With SCAN+rVV10, we obtain for chalcopyrite copper gallium selenide (remark: doubtful: it includes the strain energy of another functional's geometry) a ΔEf of -0.50 eV atom⁻¹. In the lab, CuGaSe2 (I-42d) shows a formation enthalpy of -316.6 kJ/mol.
Calculations on CaCoCu2 (space group R3m) with DFT (PBEsol) yield a ΔEf of 0.13 eV atom⁻¹.
Calculations on BeHg2TeSe2 (space group Cmc21) with DFT (PBEsol) yield a ΔEf of -0.31 eV atom⁻¹.
With r²SCAN+SOC, we obtain for Zn4BiTeSBr (space group I-4m2) a ΔEf of -0.26 eV atom⁻¹.
With SevenNet-l3i5 (machine-learned potential), we obtain for Mg3CdO4 (space group P4/mmm) a ΔEf of -2.19 eV atom⁻¹.
With HSE06 hybrid DFT, we obtain for CaInAlCl5F (space group P1) a ΔEf of -2.03 eV atom⁻¹.
Calculations on Fr4BiAsSb4 (space group Fmm2) with r2SCAN meta-GGA yield a ΔEf of -0.46 eV atom⁻¹.
With optB88-vdW, we obtain for Rb4SnGe3Sb2Bi2 (space group Cm) (remark: doubtful: it includes the strain energy of another functional's geometry) a ΔEf of -0.33 eV atom⁻¹.
With r2SCAN meta-GGA, we obtain for TlPF6 (space group R-3) a ΔEf of -2.71 eV atom⁻¹.
Calculations on Al5N2As3 (space group Cm) with r²SCAN+D3(BJ)+SOC (remark: doubtful: it includes the strain energy of another functional's geometry) yield a ΔEf of -0.76 eV atom⁻¹.
With LAK, we obtain for Mo3As2P (space group R32) (remark: doubtful: it includes the strain energy of another functional's geometry) a ΔEf of -0.33 eV atom⁻¹.
With r2SCAN meta-GGA, we obtain for InAsO4 (space group C2221) a ΔEf of -1.48 eV atom⁻¹. When InAsO4 (phase not stated) is measured, the formation enthalpy is -233.8 kcal/mol (298 K).